Computed values

slab of Pca2_1 Hf0.5Zr0.5O2(111) in contact on both sides with the (111) surface of short-circuited rhodium electrodes, 6 cation planes thick, ordered alloy, fcc Rh strained to fit the film, abrupt single-domain model, polarization counted from cubic fluorite, with 1/2 O removed and 1/2 N added for each outermost cation at its top interface, polarized away from the top interface; RPBE on r2SCAN+rVV10 geometries (remark: not checked against measurements; includes any change in the interface's reconstruction); energy change from the stoichiometric interface (relative to O2 and N2 at 0 K, uncorrected) 2.49 eV per O replaced
polar Pca2_1 Hf0.5Zr0.5O2(001) slab between the O faces of two RuO2(100) electrodes shorted together, 8 cation planes thick, ordered alloy, rutile RuO2 strained to fit the film, abrupt single-domain model, polarization counted from cubic fluorite, with 1/2 O removed and 1/2 N added for each outermost cation at its top interface, polarized toward the top interface; PBEsol with a finer k-mesh on r2SCAN+rVV10 geometries (remark: not checked against measurements; an electrode reconstructed; an energy is sensitive to spin; the film became distorted at an interface; the reference film became distorted at an interface; includes any change in the interface's reconstruction); energy change from the stoichiometric interface (relative to O2 and N2 at 0 K, uncorrected) 2.93 eV per O replaced